First-principles data

compound & symmetry & case & theory & remark & result \\
\hline
Zr2Pt2GaAl & P-6m2 & - & HSE06 hybrid DFT & - & density of states within about 0.4 eV of the Fermi energy 0.536 states/eV per atom \\
As3Se4 & R-3m & - & HISS & - & density of states within about 0.2 eV of the Fermi energy 0.374 states/eV per atom \\
TaMoS4 & P1 & neutral V_S (site 4 of 4), 36-atom cell, from the pure elements & MACE-MPA-0 (machine-learned potential) & doubtful: it includes the strain energy of another functional's geometry & E_form 2.57 eV \\
In4Ga2As5Sb & P2 & Zn_In, 1 in 8 & DFT (PBEsol) & - & substitution energy 0.35 eV \\
τ4-FeAl3Si2 & Pbcn & As_Si, 1 in 8 & optB86b-vdW & - & density of states within about 0.4 eV of the Fermi energy 0.242 states/eV per atom \\
La4AuBr5 & C2/m & - & DFT (PBEsol) & without LO-TO splitting & top zone-centre optical mode 162 cm-1 \\
Au3Cu12Zn10Ag2 & Fmm2 & middle pair & HISS & - & density of states within about 0.4 eV of the Fermi energy 0.237 states/eV per atom \\
CaZnSn & F-43m & - & TM & doubtful: it includes the strain energy of another functional's geometry & E_form -0.45 eV/atom \\
La4SbAs2Te & P2/m & Br_Te, 1 in 4 & r2SCAN meta-GGA & - & substitution energy 0.05 eV \\
W2MoVO8 & - & (010)-oriented slab, about 10 Å thick (on the ordered crystal's own axes) & DFT (PBEsol) & doubtful & net magnetization 0.01 μB per atom \\
Pt2Pd2Ni5 & C2/m & (100) surface, 20.8 Å film & HSE06 hybrid DFT & - & WF 4.38 eV \\
Nb7Ru(100) surface & I4/mmm & 6.9 Å film & DFT (PBEsol) & - & surface energy per unit area 2.57 J m-2 \\
BaCrS3 & P63/mmc & - & HSE06 hybrid DFT & - & density of states within about 0.2 eV of the Fermi energy 0.124 states/eV per atom; spin polarization P close to the Fermi level 69.62 %; largest local magnetic moment (spin contribution) 2.385 μB \\
KGaSb4 & Pnma & Al_Ga, 1 in 8 & DFT (PBEsol) & - & calculated widest gap in the density of states around E_F 0.253 eV; calculated ε(lowest unoccupied) − ε(highest occupied) 0.253 eV \\
HfNb2TiO8 & Pmm2 & neutral Nb vacancy (site 2 of 2), 24-atom cell & r2SCAN meta-GGA & - & average nearest-neighbor outward relaxation at the defect site 0.174 Å; largest displacement of a host atom 0.370 Å \\
Y8Sb3PTe4 & R-3m & Bi substituting for Sb, 1 in 6 & BEEF-vdW & doubtful: it includes the strain energy of another functional's geometry & substitution energy 0.73 eV \\
Au7Ag2 & P-31m & - & DFT (PBEsol) & doubtful & density of states within about 0.4 eV of the Fermi energy 0.332 states/eV per atom \\
RbLiCl2 & Cmcm & (100) surface, 8.2 Å film & DFT-LDA & - & EA 2.25 eV \\
Hf2Ru6C(111) surface & Fm-3m & 13.7 Å film & HSE06 hybrid DFT & doubtful: it includes the strain energy of another functional's geometry & surface energy per unit area 2.79 J m-2 \\
Ti8GaC4 & I4/m & Zr_Ti (site 2 of 2), 4.17% Zr & r2SCAN meta-GGA & - & density of states within about 0.4 eV of the Fermi energy 0.557 states/eV per atom \\
BaCa3Se4 & P63/mmc & neutral Ca interstitial, 48-atom cell & r2SCAN meta-GGA & doubtful & calculated widest gap in the density of states around E_F 1.422 eV \\
ordered Sn0.5Ge0.5S & P21/c & - & r2SCAN+rVV10 & - & mean separation ⟨d⟩ between sulfur and its 3 closest neighbors 2.536 Å \\
KGdTe2(11-20) surface & R-3m & 8.9 Å film & HSE12 & - & ionisation energy 5.10 eV \\
PtB (platinum monoboride) & R-3m & Ga_B, 1 in 14 & PET-MAD-S 1.6 (machine-learned potential) & - & substitution energy 0.40 eV \\
Sr2ZnPAs & P21/m & - & DFT (PBEsol) & - & volume per atom 26.9 Å^3/atom \\
Mg4Ag2Cu & R-3m & Sn substituting for Mg (11-fold site), 1 in 16 & AM05 & - & density of states within about 0.4 eV of the Fermi energy 0.332 states/eV per atom \\
Ag8Sn3 & C2/m & - & vdW-DF & - & density of states within about 0.4 eV of the Fermi energy 0.304 states/eV per atom \\
Ag6Al & R-3 & neutral Ag vacancy, 28-atom cell, Al-rich & LAK & doubtful: it includes the strain energy of another functional's geometry & E_form 0.27 eV \\
Cu7Al6 & R-3m & - & HSE06 hybrid DFT & - & calculated bandgap energy 0.00 eV \\
BaSrInGaO5 & Cm & - & HSE06 hybrid DFT & - & calculated bandgap energy 3.04 eV \\
Sn2BiSb3Te8 & Cm & neutral Sn_Te (site 7 of 8), 42-atom cell, from the pure elements & rVV10 & - & E_form 1.29 eV \\
YScB4 & P6/mmm & neutral Y_Sc, 24-atom cell, from the pure elements & TM & doubtful: it includes the strain energy of another functional's geometry & E_form 0.89 eV \\